DFT results

One impact of a neutral 5 eV F atom on rearranged form of amorphous SiO2 with F (incident along the normal, aimed at a point 0.1 Å from the highest Si atom, on a line that passes 0.89 Å from F 0.8 Å above the top and 0.10 Å from Si 0.4 Å below the top, slab at 0 K, depths below the host's highest atom, negative above it) was studied in r2SCAN molecular dynamics (remark: one trajectory, not a mean; a learned potential made the glass), where its E_kin,slab(t = 71.3 fs) equals 1.29 eV, its E_kin,slab(t = 106.9 fs) equals 2.45 eV, its E_kin,slab(t = 145.9 fs) equals 2.45 eV, its E_kin,slab(t = 184.9 fs) equals 2.26 eV and its E_kin,slab(t = 223.9 fs) equals 2.75 eV.
the Mn-decorated Σ9 (221)[1-10] symmetric tilt grain boundary in fcc Ir (replacing Ir, 1.13 solute atoms per nm²) was studied in PBEsol + Landauer transport (remark: the same calculation in r2SCAN missed its lab check on pure metals' clean boundaries; what a magnetic solute adds depends strongly on the functional; may not be converged), where its spin-up areal resistance equals 1.24 fΩ m² and its spin-resolved specific resistance (spin down) equals 1.35 fΩ m².
the SiH2I2/anatase TiO2(101) adsorption system with a bare substrate (0.86 intact molecules per nm²) was studied in ωB97M-V//r2SCAN+rVV10 (remark: not checked against measurements; at best metastable, as a reacted form is lower in r2SCAN+rVV10), where its adsorption energy, defined as E(adsorbate/surface) − E(surface) − E(free adsorbate) equals -0.97 eV.
Within transition-state theory on PBE0-D3(BJ)//ωB97M-V with Lindemann falloff, the gas-phase reaction SiH3Cl → SiH2 + HCl (remark: the same calculation in ωB97M-V missed its lab check on main-group rates; the saddle lies below the separated products) is found to have a log10(k/s⁻¹) at 300 °C and 100 Pa N2 of -15.6.
Within HSE06-D3(BJ)//r2SCAN+rVV10, the reaction CH3* → CH3(g) (desorption of a radical) at a surface C atom on otherwise H-covered diamond(001)-2×1 (neighbouring C atom carrying H, lateral cell area 1.01 nm²) (remark: not checked against measurements) is found to have a calculated desorption energy of 4.02 eV.
The band of the rock of CH2 bonded to C and S (mixed with the rock of CH3 bonded to C; one mode per cell) at the reacting site after the step EtSH → SEt* + H* (EtSH dissociates at a bond to H) on bare Mo(110) (1.1 nm² cell) was studied in r2SCAN+rVV10 (remark: such values missed their lab check in r2SCAN+rVV10; the product may have lower forms), where its harmonic frequency equals 762 cm^-1 and its harmonic frequency of the deuterated isotopologue (D replacing H) equals 566 cm^-1.
An Ir atom occupying a Ga lattice site (IrGa) in indium gallium zinc oxide InGaZnO4 in #10 (cation-ordered structure, lowest-energy configuration for each charge state) was studied in DFT-HSE06 (remark: the supercell may bias an open shell's anisotropy; not checked against measurements), where its hydrostatic strain-induced shift in formation energy for charge state q = 0 at ΔV/V = -1.5% equals 95 meV, its hydrostatic strain-induced shift in formation energy for charge state q = 0 at ΔV/V = +1.5% equals -92 meV, its ΔE_form (-2% biaxial strain, (001) plane, q = 0) equals 192 meV, its ΔE_form (+2% biaxial strain, (001) plane, q = 0) equals -139 meV, its ΔE^f (q = 0, σ ∥ [100], ε = -1%) equals -3 meV and its ΔE^f (q = 0, σ ∥ [100], ε = +1%) equals -8 meV.
The removal of one surface atom as H2O(g) on a-HfO2 surface prepared with 6.7 OH per nm² and then dosed to an uptake of 5.0 HCl per nm² (in-plane supercell area: 1.20 nm2) was studied in RPBE//r2SCAN+rVV10 (remark: not checked against measurements; a rebuilt layer, which a real surface needn't reach; an upper bound; one patch of a glass that a learned potential made), where its energy of removal at the most favourable site found, using surface ligands where any are needed equals 0.10 eV.
The reaction C2H5S* + H2 → EtSH + H* at a full inhibitor layer of ethanethiol (bound by EtSH → C2H5S* + ½ H2; 6.3 per nm²) on Ru(0001) (clean surface) (supercell area 1.57 nm², p_gas = 10 Pa) was studied in transition-state theory on r2SCAN+rVV10 (remark: this method missed its lab check on layers' densities and losses; a lower path may exist), where its Arrhenius activation energy for reaction from the adsorbed state (250 °C) equals 0.77 eV, its log10(A / s⁻¹) for the reaction from the adsorbed state at 250 °C equals 9.9, its common logarithm of the forward reaction rate coefficient (per second, from the adsorbed state) at 250 °C equals 2.4, its log10(k_−1/s⁻¹) for the reverse step at 250 °C equals 8.8 and its lg of the reactive collision probability at the surface at 250 °C equals -9.4.
Ge on Si's site in ZrSiO4 in I41/amd (with the pure elements as reservoirs) was studied in r2SCAN with HSE06 band edges (remark: not checked against measurements), where its formation energy with the Fermi level at midgap equals 4.00 eV and its favoured charge state with the Fermi energy at the middle of the band gap equals 0.00 e.
Within DFT-PBEsol, the [001]-oriented step edge on the (110) face of NiAl intermetallic in #221 (unreconstructed single-layer step, vicinal (320) surface, terrace width 10.1 Å, most stable edge termination in PBEsol at mid-range chemical potentials, lowest-coordinated atom 8-fold Al, excess of 0.5 Al atoms per period relative to bulk plus terraces, for the 8-fold coordinated Al atom (cutoff 2.98 Å)) is found to have an outward displacement from the bulk position normal to the vicinal surface of -0.04 angstrom and a mean signed deviation of bond lengths from their bulk values of -1.1 %.
an extra O atom in amorphous Ta50C25N25 (in one cell, at the most stable site, with nearby atoms Ta 1.98, Ta 1.99, Ta 2.17 Å away) was studied in DFT-r2SCAN (remark: a learned potential made the glass), where its Bader effective charge of O equals -1.24 e, its est. partial vol. of O equals -0.6 Å3 and its maximum host-atom displacement (Ta atom) equals 0.83 angstrom.